Task: estimate the LDA result for a freestanding sheet of Pt1 S6 Ti1 Zr1 (at the lattice parameters of HfZrTiS6).
Answer: ionisation energy 6.55 eV

Task: estimate the r²SCAN result for a freestanding sheet of Ge1 Sb2 Se4 (in-plane uniaxial ε = +2%, ⊥ shortest lattice translation, other dimensions kept constant) (remark: doubtful).
Answer: ionisation energy 4.97 eV

Q: What does HSE06 give for a freestanding sheet of Se2 Sn1 (isotropic in-plane strain of +3%)?
A: The ionisation energy is 6.76 eV.

Task: estimate the PW91 result for a freestanding sheet of In1 S1 (isotropic in-plane strain of +0.5%).
Answer: ionisation energy 5.78 eV

Task: estimate the HSE06 result for a freestanding sheet of ordered W0.5Mo0.5O3 (remark: doubtful).
Answer: ionisation energy 9.19 eV

Q: What does LDA give for a freestanding sheet of Ge2 In1 S5 Sb1 (isotropic in-plane strain of +2.4%) (remark: doubtful)?
A: The ionisation energy is 5.95 eV.

Q: What does r²SCAN give for a freestanding sheet of ordered ZrS0.5Se1.5?
A: The ionisation energy is 6.74 eV.

Q: What does HSE06 give for a freestanding sheet of S1 Se1 Zr1 (remark: doubtful)?
A: The ionisation energy is 6.22 eV.

Q: What does PBE give for a freestanding sheet of Se1 Sn1?
A: The ionisation energy is 4.24 eV.

Q: What does LDA give for a freestanding sheet of Cd1 P1 Se3 (isotropic in-plane strain of +4%)?
A: The ionisation energy is 5.94 eV.

Q: What does revPBE give for a freestanding sheet of Bi1 Ge1 Sb1 Te4 (isotropic in-plane strain of -0.5%) (remark: doubtful)?
A: The ionisation energy is 5.13 eV.

Q: What does PBE0@PBE give for a freestanding sheet of Cl3 Y1 (at the lattice parameters of InCl3)?
A: The ionisation energy is 9.58 eV.

Task: estimate the PBE result for a freestanding sheet of Bi2 Mn1 Se2 Te2.
Answer: ionisation energy 5.18 eV

Q: What does LDA give for a freestanding sheet of ordered MoS1.5Se0.5 (isotropic in-plane strain of +2.4%) (remark: doubtful)?
A: The ionisation energy is 6.02 eV.

Task: estimate the LDA result for a freestanding sheet of Pt1 Se4 Sn1 (isotropic in-plane strain of +2%).
Answer: ionisation energy 5.85 eV

Task: estimate the HSE06@PBE result for a freestanding sheet of Hf1 S2.
Answer: ionisation energy 6.97 eV

Q: What does revPBE give for a freestanding sheet of Bi1 Sb5 Te9 (in-plane uniaxial ε = -2%, ⊥ shortest lattice translation)?
A: The ionisation energy is 4.93 eV.

Q: What does PBE+SOC give for a sheet of SnGeTe2 (remark: doubtful)?
A: The ionisation energy is 3.82 eV.

Task: estimate the PBEsol result for a freestanding sheet of ordered W0.5Mo0.5S2 (in-plane uniaxial ε = +1%, ⊥ shortest lattice translation).
Answer: ionisation energy 5.86 eV

Q: What does HSE06@PBE give for a freestanding sheet of F6 Sn1 Zr1 (isotropic in-plane strain of -1%)?
A: The ionisation energy is 7.75 eV.

Task: estimate the SCAN result for a freestanding sheet of Bi1 Ga1 Se2 Te1 (at the lattice parameters of BiSbSe2Te) (remark: doubtful).
Answer: ionisation energy 6.15 eV

Task: estimate the LAK result for a sheet of PbSb2Te4.
Answer: ionisation energy 5.26 eV

Q: What does LDA give for a freestanding sheet of ordered WSe1.5S0.5 (remark: doubtful)?
A: The ionisation energy is 5.64 eV.

Task: estimate the r²SCAN result for a sheet of InSbSeTe2.
Answer: ionisation energy 5.70 eV